tetragonal Sc3FeRh2 intermetallic (space group P4/mmm)
functional: HSE03
density of states within about 0.2 eV of the Fermi energy: 0.306 states/eV per atom
spin polarization P close to the Fermi level: 21.95 %
largest local magnetic moment (spin contribution): 2.563 Bohr magnetons

tetragonal CoNiZn2 intermetallic (space group P4/mmm)
functional: r2SCAN+rVV10
density of states within about 0.2 eV of the Fermi energy: 0.316 states/eV per atom
avg. Fermi velocity v_F: 5.870 10⁵ m/s
spin polarization P close to the Fermi level: -9.64 %
largest local magnetic moment (spin contribution): 1.636 Bohr magnetons

trigonal In3NAsSb (space group P3m1), +0.5% uniaxial strain along [1-100]
functional: PBEsol
density of states within about 0.2 eV of the Fermi energy: 0.187 states/eV per atom
direction-averaged resistivity scaling figure of merit (ρ_0λ): 64.94 10⁻¹⁶ Ω m²
energy relative to the unstrained structure: 0.041 meV atom⁻¹
uniaxial normal stress (compression negative): 0.163 GPa

rhombohedral Hf2V3Pt intermetallic (space group R-3m), -1.5% uniaxial strain along [0001]
functional: HSE06
density of states within about 0.2 eV of the Fermi energy: 0.654 states/eV per atom
energy relative to the unstrained structure: 3.055 meV atom⁻¹
uniaxial normal stress (compression negative): -3.830 GPa

rhombohedral palladium silicide (space group R-3m)
functional: rSCAN
density of states within about 0.2 eV of the Fermi energy: 0.231 states/eV per atom
total-energy difference E − E_P-62m: 91.43 meV atom⁻¹

orthorhombic manganese tin sulfide Mn2SnS4 (space group Cmmm)
functional: LDA
density of states within about 0.2 eV of the Fermi energy: 0.153 states/eV per atom
largest local magnetic moment (spin contribution): 4.334 Bohr magnetons

tetragonal SrAgBi intermetallic (space group I41md), at 4 GPa
functional: WC
density of states within about 0.2 eV of the Fermi energy: 0.363 states/eV per atom

hexagonal magnesium scandium nitride MgSc2N (space group P63/mmc)
functional: TASK
density of states within about 0.2 eV of the Fermi energy: 0.827 states/eV per atom

V3Ni2 (space group I4/mmm), +2% uniaxial strain along [001], other dimensions held
functional: r2SCAN
density of states within about 0.2 eV of the Fermi energy: 0.869 states/eV per atom
energy relative to the unstrained structure: 5.665 meV atom⁻¹
uniaxial normal stress (compression negative): 7.389 GPa

orthorhombic Ga3AlAsBi3 (space group Pmm2), on the lattice of Ga3AlAsSb3
functional: r2SCAN
density of states within about 0.2 eV of the Fermi energy: 0.015 states/eV per atom

CaRh2GaSi (space group I4mm)
functional: r2SCAN
density of states within about 0.2 eV of the Fermi energy: 0.387 states/eV per atom
free-carrier plasma energy averaged over all directions: 4.580 eV
ħω_p,ab: 4.083 eV
Drude plasma energy ħω_p along the c axis: 5.440 eV
direction-averaged resistivity scaling figure of merit (ρ_0λ): 14.57 10⁻¹⁶ Ω m²
bulk resistivity × MFP, basal plane: 17.12 10⁻¹⁶ Ω m²

tetragonal gold silver silicide Au5AgSi (space group P4/mmm)
functional: r2SCAN
remark: doubtful
density of states within about 0.2 eV of the Fermi energy: 0.316 states/eV per atom

In2GaNSb2 (space group P3m1), -1.5% biaxial strain in the (11-20) plane
functional: LDA
density of states within about 0.2 eV of the Fermi energy: 0.217 states/eV per atom
energy relative to the unstrained structure: 3.559 meV atom⁻¹
average in-plane stress (σ_xx + σ_yy)/2 (tensile > 0): -1.641 GPa

rhombohedral SrMgCu2 intermetallic (space group R3m)
functional: optB88-vdW
density of states within about 0.2 eV of the Fermi energy: 0.460 states/eV per atom
avg. Fermi velocity v_F: 6.292 10⁵ m/s

tetragonal Ca3Sc2Os intermetallic (space group P4/mmm)
functional: r2SCAN+SOC
density of states within about 0.2 eV of the Fermi energy: 0.817 states/eV per atom

orthorhombic hafnium zirconium nitride Hf2ZrN (space group Cmmm), +2.4% uniaxial strain along [010], other dimensions held
functional: PBEsol
density of states within about 0.2 eV of the Fermi energy: 0.471 states/eV per atom
avg. Fermi velocity v_F: 3.744 10⁵ m/s
energy relative to the unstrained structure: 7.279 meV atom⁻¹
uniaxial normal stress (compression negative): 5.540 GPa

tetragonal VNb3 intermetallic (space group P4/mmm)
functional: PBEsol
density of states within about 0.2 eV of the Fermi energy: 1.640 states/eV per atom
avg. Fermi velocity v_F: 4.137 10⁵ m/s
free-carrier plasma energy averaged over all directions: 8.113 eV
ħω_p,ab: 8.058 eV
Drude plasma energy ħω_p along the c axis: 8.222 eV
direction-averaged resistivity scaling figure of merit (ρ_0λ): 4.040 10⁻¹⁶ Ω m²

Zr3BN (space group R-3), on the lattice of Zr3CN
functional: PBEsol
density of states within about 0.2 eV of the Fermi energy: 0.648 states/eV per atom

1T-HfTe2 (space group P-3m1), at 1.5 GPa
functional: HSE06+D3(BJ)
density of states within about 0.2 eV of the Fermi energy: 0.200 states/eV per atom
avg. Fermi velocity v_F: 5.210 10⁵ m/s

cubic cadmium silicide Cd2Si (space group Fm-3m)
functional: vdW-DF-C09
density of states within about 0.2 eV of the Fermi energy: 0.232 states/eV per atom
avg. Fermi velocity v_F: 9.618 10⁵ m/s
polycrystalline shear modulus in the Voigt-Reuss-Hill approximation: 18.10 GPa
VRH-averaged elastic modulus E: 49.76 GPa
elastic stiffness coefficient c11: 89.32 GPa
elastic stiffness coefficient c12: 54.67 GPa

tetragonal Sc4AgZn intermetallic (space group P4/mmm)
functional: TPSS
density of states within about 0.2 eV of the Fermi energy: 1.563 states/eV per atom

tetragonal Pb5Sb2OTe (space group P4/mmm)
functional: LDA
density of states within about 0.2 eV of the Fermi energy: 0.182 states/eV per atom

tetragonal lanthanum lutetium sulfide LaLuS2 (space group P4/mmm)
functional: r2SCAN+rVV10
density of states within about 0.2 eV of the Fermi energy: 0.506 states/eV per atom
avg. Fermi velocity v_F: 7.215 10⁵ m/s

tetragonal hafnium niobium nitride HfNb2N (space group P4/nmm)
functional: WC
density of states within about 0.2 eV of the Fermi energy: 0.802 states/eV per atom